- monoclinic HfO2 in P21/c, P on O's site, charge 0, spin 1/2, on the O site with 3 Hf at a mean 2.08 Å, about C1 symmetry, nucleus: O with 4 Hf at 2.16 to 2.24 Å, 2.76 Å from the atom with the most spin: r2SCAN on HSE06 geometries (remark: this charge is never the stable one) quadrupole coupling eQVzz/h of ¹⁷O -0.54 MHz, net spin on the atom (in its Voronoi cell) 0.077 electrons
- α-quartz SiO2 in P3221, N on O's site next to P on Si's site, charge +1, spin 1/2, about C1 symmetry, nucleus: O with 2 Si at 1.60 to 1.62 Å, 2.7 Å from the atom with the most spin: r2SCAN on HSE06 geometries quadrupole coupling eQVzz/h of ¹⁷O -4.93 MHz, net spin on the atom (in its Voronoi cell) 0.018 electrons
- α-Al$_2$O$_3$, gallium atom occupying an aluminum lattice site, charge -1, spin 1/2, about C3 symmetry, nucleus: O with 4 Al at 1.86 to 1.99 Å, 3.2 Å from the atom with the most spin, mean of 3 alike: r2SCAN on HSE06 geometries (remark: this charge is never the stable one) quadrupole coupling eQVzz/h of ¹⁷O 2.19 MHz, net spin on the atom (in its Voronoi cell) 0.007 electrons